Simulation summary

As measured, unstrained InBO3 (calcite type, R-3c) has a band gap of 5.3 eV (powder). GGA-PBEsol predicts that calcite-type InBO<sub>3</sub> (-1.5% biaxial strain in the (10-10) plane) has a calculated bandgap of 2.96 eV.

DFT-LDA predicts that Cs<sub>2</sub>Al<sub>2</sub>SO<sub>3</sub> in R-3m (+0.75% biaxial strain in the (0001) plane) has a calculated bandgap of 3.11 eV.

AM05 predicts that Ge5Si3 in Cm (-3% uniaxial strain along [010], other dimensions held) (remark: doubtful: so small a gap may close between the k-points) has a calculated bandgap of 0.05 eV.

revPBE predicts that TaO<sub>2</sub>Cl in P4/mmm has a calculated bandgap of 1.28 eV.

Experiment gives SiO2 (α-quartz, P3121) a band gap of 8.9 eV. HSEsol predicts that SiO<sub>2</sub> in Ima2 has a calculated bandgap of 7.46 eV.

When unstrained HfSiO4 (amorphous) is measured, the band gap is 6.0 eV. HSE06 hybrid DFT predicts that HfSiO<sub>4</sub> in Cmmm (on the lattice of TiSiO4) has a calculated bandgap of 3.41 eV.

Experiment gives unstrained SnS2 (berndtite, P-3m1) a band gap of 2.1 eV. GW (G0W0@PBE) gives 2H-SnS2 in P-3m1 (+3.6% shear strain between [1-100] and [0001]) a calculated bandgap of 1.94 eV.

PBEsol+SOC predicts that InAlAsP in P3m1 has a calculated bandgap of 0.47 eV.